Calculated properties

At the HSE06 hybrid DFT level, As on Ga's site with added H near the interface of Al2O3 on As-terminated In0.5Ga0.5As(001) (2.3 Å deep in In0.5Ga0.5As, interface 1, top As-terminated In0.5Ga0.5As(001)/Al2O3 interface) (remark: one site in one model; not checked against measurements) shows a binding energy of H relative to a free H atom (positive if bound), charge state +1 before and after binding of 2.51 eV, a binding energy of H relative to a free H atom (positive if bound), charge state 0 before and after binding of 1.78 eV, a binding energy of H relative to a free H atom (positive if bound), charge state -1 before and after binding of 2.54 eV, a H BE w.r.t. isolated atom (Fermi level at In0.5Ga0.5As VB maximum, positive = bound) of 2.50 eV, a H binding energy relative to the gas-phase atom (positive when bound, EF midway between the VBM and CBM of In0.5Ga0.5As) of 2.46 eV and a H binding energy Eb (free-atom reference, positive if bound, EF at the In0.5Ga0.5As CBM) of 2.20 eV.